[r²SCAN+rVV10] m-HfO2 (001) slab in vacuum (P21/c, 6 cation layers), with 2 HF taken up on each face per 26 Å² cell (remark: not checked against measurements): surface stress along the cell's 5.09 Å edge (positive if tensile) = -0.95 N/m, surface stress perpendicular to the cell's 5.09 Å edge (positive if tensile) = -0.93 N/m, magnitude of the shear surface stress along the cell's 5.09 Å edge = 1.17 N/m